Calculated properties

The (110) face of silver gallium telluride (I-42d) was studied in RPBE (remark: relaxed again to a volume 10% larger than its try's), where its DFT (RPBE) adsorption energy for C* equals 5.03 eV.

Pd3S2 (R32) was studied in r2SCAN+rVV10, where its net magnetic moment μ equals 0.00 μ_B/atom.